First-principles data

hybrid DFT (HSE06) run on Mg4Ti2SiGeN8 (Pm) finished: hole mass (harmonic mean over directions) = 1.486 m_e, energy of mixing from Mg2TiSiN4 and Mg2TiGeN4 in the Pmn21 structure = 2.093 meV/atom